DFT-r2SCAN gives GaI3 (Cmc21) a bulk modulus K of 5 GPa.
r²SCAN+rVV10 predicts that actinium(III) oxide (Ac2O3) (No. 164) has a volumetric mass density of 9.19 g/cm3 and a cohesive energy of 6.88 eV atom⁻¹. When it is measured, the density is 9.19 g/cm³ (hexagonal La2O3 type, X-ray diffraction).
DFT-HSE06 gives Y4PoTe5 (No. 22) a calculated VBM–CBM gap of 1.1 eV.
r²SCANh predicts that Ag23PbHgO4(PO4)7 (P1) has a calculated VBM–CBM gap of 1.2 eV.
r²SCAN+rVV10 predicts that AcSBr (No. 61) has a shear modulus of 17 GPa and a Young modulus of 45 GPa.
r²SCAN+rVV10 predicts that Sn2Ru8Fe2Ti5Si3 (No. 139) has a total magnetic moment per atom of 0.0 μB/atom.
rev-vdW-DF2 gives Ga2S3 (R-3m) a barrier height for layer gliding of 2.89 meV/Å² and a barrier height for layer gliding (at the higher-barrier gap where there are two) of 2.89 meV/Å².
r²SCAN+rVV10 gives a (2 2 1)-oriented surface of Hf3MgO (No. 221) a WF of 3.8 eV.
DFT-r2SCAN predicts that Pa2Th2O9 (No. 164) has a clamped-ion permittivity ε_∞ computed with the r2SCAN functional of 5.17.
r²SCAN+rVV10 predicts that Cs3SeS4 (No. 2) has a volumetric mass density of 3.58 g/cm3, an energy above the lowest-energy combination of other phases of 43 meV per atom and a cohesive energy of 3.09 eV atom⁻¹.
r²SCAN+rVV10 predicts that GaAlAs2 (P41212) has a shear modulus of 17 GPa and a Young modulus of 47 GPa.
HSE06 (on a learned potential's structures, which DFT didn't relax again where its forces were small, with any size correction from that potential's own relaxations, and in HSE06's lattice) gives FeZnYBaO5 (No. 99) (ion: H, by: interstitial, directions: 1) (remark: here with no correction for the supercell's size) a HSE06 migration barrier of interstitial H along the lowest-energy path of 0.3 eV.